First-principles data

| Compound | Symmetry | Functional | Density of states within about 0.2 eV of the Fermi level [states/eV per atom] |
|---|---|---|---|
| Nb3Mo5 | Fmmm | r2SCAN+SOC | 0.474 |